First-principles data

compound & space group & case & method & remark & result \\
\hline
clean cubic TaN(100) in a distorted geometry & - & Si atom (in ClH2Si; bonded to 2 H and Cl, and to Ta of the surface) of reacted SiH2Cl2 (split into ClH2Si (on Ta) and Cl (on Ta)), areal coverage of 0.65 per square nanometer & PBEsol ΔSCF on r2SCAN+rVV10 geometries & its lab check passed, but had no case like this; the thin slab distorts; the surface is metastable, as it has a lower form; the slab is probably too thin, so it may be 0.4 eV off; other products may be lower & BE(Si 2p3/2) relative to the Fermi edge with single-line experimental calibration 100.48 eV \\
amorphous SiO2 with 4.1 OH per nm² & - & reaction [C4H10O3P]* + Ru(tmm)(CO)3 → [C4H10O3P]Ru(tmm)(CO)2* + CO (Ru(tmm)(CO)3 = tricarbonyl(trimethylenemethane)ruthenium) at a full inhibitor layer of butylphosphonic acid (bound by BuPO3H2 + OH* → PC4H10O3* + H2O; 3.4 per nm²), less one molecule per cell,, 1.45 nm² cell, gas at 10 Pa & transition-state theory on ωB97M-V//r2SCAN+rVV10 & not checked against measurements; one patch of a glass that a learned potential made; the slab has a lower form; with estimated vibrations & kB T² d ln k_des/dT for the gaseous product at 250 °C 0.25 eV; log10 of the rate coefficient for desorption of the gaseous product in s⁻¹ at 250 °C 12.7 \\
TiSi₂ & Fddd & vacant Si site, axes labelled so that c > b > a & RPBE + defect scattering theory & not checked against measurements & orientationally averaged specific residual resistivity (dilute limit) 28.2 μΩ cm per at.% \\
chlorine-passivated silicon (111) surface & - & reaction H2(g) + Cl* → H* + HCl(g) (exchange with a surface group; the two bonds swap partners) at a surface Si atom, 1.15 nm² slab cell & HSE06-D3(BJ)//r2SCAN+rVV10 with a CCSD(T) cluster correction & not checked against measurements & adsorption energy before reaction (negative if bound) -0.04 eV; reaction energy after desorption of the gaseous product, relative to the separated reactants 0.70 eV; E(adsorbed products) − E(separated reactants), before desorption 0.53 eV; desorption energy of the gaseous product 0.18 eV \\
e + CF₃CH=CHCF₃ → F + CF₃CHCHCF₂+ + 2e (dissociative ionization, gas phase) & - & parent molecule: (E)-1,1,1,4,4,4-hexafluoro-2-butene & r2SCAN-D4//ωB97X-D3(BJ) & - & thermochemical threshold at 0 K 12.87 eV \\
the gas-phase dissociative ionization e⁻ + SeMe(NHMe) → Se(NHMe)⁺ + CH3 + 2 e⁻ & - & - & CCSD(T)//ωB97X-D3(BJ) & not checked against measurements & thermochemical threshold at 0 K 10.24 eV \\
α-Al2O3 & R-3c & vacancy of Al, charge -2, spin 1/2, about C1 symmetry & r2SCAN on HSE06 geometries & - & integrated spin density summed over all Al sites -0.02 electrons; integrated spin density summed over all O sites 1.02 electrons \\
Mo & Im3̄m & unsupported nanowire of diameter 1.04 nm with its axis along [110], made, periodic cell of 24 atoms, current parallel to the wire, at 300 K & RPBE on rescaled r2SCAN geometries & not checked against measurements & ballistic conductance for a Fermi level shift of -0.2 eV 8.59 G₀; ballistic conductance for a Fermi level shift of -0.1 eV 9.42 G₀; ballistic conductance for a Fermi level shift of +0.1 eV 7.71 G₀; ballistic conductance for a Fermi level shift of +0.2 eV 7.43 G₀ \\